| compound | functional | remark | harmonic free energy of adsorption at 10 Pa (200 °C) [eV] | harmonic free energy of adsorption at 10 Pa (300 °C) [eV] | harmonic free energy of adsorption at 10 Pa (400 °C) [eV] |
|---|---|---|---|---|---|
| CH3OH adsorbed on Mo(321) | RPBE//rev-vdW-DF2 | the same calculation in rev-vdW-DF2 missed its lab check on binding energies | 0.74 | 0.98 | 1.21 |